According to optPBE-vdW, ZrPt2S2Te4 in P3m1 (at 1 GPa) has a cell volume per atom of 24.6 Å³ per atom. According to LAK, rhombohedral aluminum carbide (under biaxial strain of -2% in the (10-10) plane) has a computed E_gap of 1.68 eV. Experiment gives unstrained Al4C3 (R-3m) a band gap of 3.0 eV (approximate value). According to r²SCAN+SOC, InGaSb2 (indium gallium antimonide) in #122 has a ΔE_f of -0.23 eV per atom. At the GGA-PBEsol level, Ba2SrCu3O6 (barium strontium copper oxide) in #12 shows a cell volume per atom of 14.1 Å³ per atom. At the r²SCAN level, SrTiSi2O7 in #63 (uniaxial strain ε = -0.75% along [001]) shows a strain energy of 0.582 meV/atom and a uniaxial stress (tension positive) of -1.997 GPa. According to r²SCAN, InCrO2 (indium chromium oxide) in #166 has a unit cell dimension a of 3.001 Å, a c lattice constant of 19.51 Å, a ρ of 6.510 g/cm3, an average nearest-neighbour interatomic distance of 2.063 Å and a Cr–neighbour distance averaged over the 6 closest atoms of 2.000 Å. According to PET-OMAD-S (machine-learned potential), intermetallic Sc2IrGa in #225 has a bulk modulus of 125 GPa. According to HSE, MgAs2O6 in #162 has a unit cell dimension a of 4.758 Å, a c lattice constant of 4.559 Å, a ρ of 5.019 g/cm3, an average nearest-neighbour interatomic distance of 1.857 Å, a shortest O–X distance (X in the first shell) of 1.821 Å and a longest O bond length in the first coordination shell of 1.821 Å. At the GGA-PBEsol level, intermetallic HgAu5Cu2 in #139 shows a ΔE_f of 0.00 eV per atom. According to MACE-MPA-0 (machine-learned potential), NaLi3S2 in P-4m2 has a ΔE_f of -1.24 eV per atom. According to r²SCAN, La3AsS2 in #71 has a cell volume per atom of 27.0 Å³ per atom. At the r²SCAN+SOC level, CdSnSiO5 in C2/c (-1.6% uniaxial strain along [001]) shows a strain energy of 1.845 meV/atom and a uniaxial stress (tension positive) of -3.055 GPa. According to HSE06+D3(BJ), Nb2CdCl6 in C2/m has a computed E_gap of 0.00 eV. At the LDA level, zinc sulfide (ZnS) in #186 (uniaxial strain ε = +1% along [1-100]) shows a computed minimum direct energy gap of 1.796 eV. Measurements on unstrained ZnS (β, F-43m) find a band gap of 3.66 eV. According to GGA-PBEsol, intermetallic LaAu2Pt3 in #65 has a ΔE_f of -0.61 eV per atom. At the AM05 level, Ga2AlN2Sb in #8 shows a computed E_gap of 0.00 eV.